First-principles data

Compound & Case & Functional & N↑ − N↓ summed over all Al atoms [electrons] & N↑ − N↓ summed over all Cu atoms [electrons] & N↑ − N↓ summed over all O atoms [electrons] \\
\hline
α-Al2O3 & Cu dopant on an Al site (CuAl), charge +1, spin 1/2, about C1 symmetry & hybrid DFT (HSE06) & 0.00 & 0.50 & 0.50 \\